- rhombohedral Cd2HgZn2S5 in #160: DFT-PBEsol m_e* 0.10 m_e
- tetragonal ordered BeS0.5Se0.5 in #122: GLLB-SC (remark: doubtful) m_e* 0.37 m_e
- Ga5B3P8 in R3m: DFT-r2SCAN m_e* 0.34 m_e
- trigonal ordered Mg0.5Hg0.5S in #156: DFT-PBEsol m_e* 0.10 m_e